Computed values

With r2SCAN meta-GGA, we obtain for S migration by the interstitial mechanism in ZrSi2 [Cmcm] (at rest S takes a site of Si and pushes that atom out, at the highest saddle for diffusion in three dimensions, S next to 2 Si and 4 Zr, host Si displaced off the lattice sites) a minimum S-Si distance of 2.10 Å, a minimum S-Zr distance of 2.58 Å, a d(S–V_Si) with the vacancy at the nearest ideal Si site of 1.02 Å and a site-to-site distance d for the S jump of 2.66 Å.